r2SCAN gives NiPdSn4 (P4/mmm) an intensity reflection coefficient at 450 nm of 61 %, an intensity reflection coefficient at 550 nm of 65 %, an intensity reflection coefficient at 633 nm of 68 % and an intensity reflection coefficient at 650 nm of 68 %.

r2SCAN predicts that Ca2Zn4Al3 (Cmce) has an intensity reflection coefficient at 450 nm of 66 %, an intensity reflection coefficient at 550 nm of 70 %, an intensity reflection coefficient at 633 nm of 71 % and an intensity reflection coefficient at 650 nm of 71 %.

r2SCAN gives Ti3ZnN (P63/mmc) an intensity reflection coefficient at 450 nm of 51 %, an intensity reflection coefficient at 550 nm of 57 %, an intensity reflection coefficient at 633 nm of 55 % and an intensity reflection coefficient at 650 nm of 55 %.

r2SCAN gives B2 La3 N3 Ru2 (I4/mmm, #139) an intensity reflection coefficient at 450 nm of 35 %, an intensity reflection coefficient at 550 nm of 42 %, an intensity reflection coefficient at 633 nm of 50 % and an intensity reflection coefficient at 650 nm of 51 %.

r2SCAN predicts that YbRuIrGe2 (I-4m2) has an intensity reflection coefficient at 450 nm of 41 %, an intensity reflection coefficient at 550 nm of 46 %, an intensity reflection coefficient at 633 nm of 47 % and an intensity reflection coefficient at 650 nm of 47 %.

r2SCAN predicts that Ir1 Pt1 Sn2 (Pmma, #51) has an intensity reflection coefficient at 450 nm of 50 %, an intensity reflection coefficient at 550 nm of 54 %, an intensity reflection coefficient at 633 nm of 54 % and an intensity reflection coefficient at 650 nm of 54 %.

r2SCAN gives ordered Ag₃In₀.₅Al₀.₅ (P4/mmm, #123) an intensity reflection coefficient at 450 nm of 68 %, an intensity reflection coefficient at 550 nm of 78 %, an intensity reflection coefficient at 633 nm of 84 % and an intensity reflection coefficient at 650 nm of 84 %.

r2SCAN predicts that Au1 Mg8 Pt2 (C2/m, #12) has an intensity reflection coefficient at 450 nm of 71 %, an intensity reflection coefficient at 550 nm of 74 %, an intensity reflection coefficient at 633 nm of 74 % and an intensity reflection coefficient at 650 nm of 74 %.

r2SCAN gives B2 Ca1 Co1 Ru1 (I4̄m2, #119) an intensity reflection coefficient at 450 nm of 32 %, an intensity reflection coefficient at 550 nm of 40 %, an intensity reflection coefficient at 633 nm of 36 % and an intensity reflection coefficient at 650 nm of 36 %.

r2SCAN predicts that TiMnCo (Imma) has an intensity reflection coefficient at 450 nm of 55 %, an intensity reflection coefficient at 550 nm of 59 %, an intensity reflection coefficient at 633 nm of 61 % and an intensity reflection coefficient at 650 nm of 61 %.

r2SCAN predicts that Ge4 Sn2 V6 Y1 (P6/mmm, #191) has an intensity reflection coefficient at 450 nm of 44 %, an intensity reflection coefficient at 550 nm of 45 %, an intensity reflection coefficient at 633 nm of 47 % and an intensity reflection coefficient at 650 nm of 48 %.

r2SCAN+U gives Ag1 Cl6 Mn2 (P3̄1m, #162) an intensity reflection coefficient at 450 nm of 7 %, an intensity reflection coefficient at 550 nm of 7 %, an intensity reflection coefficient at 633 nm of 6 % and an intensity reflection coefficient at 650 nm of 5 %.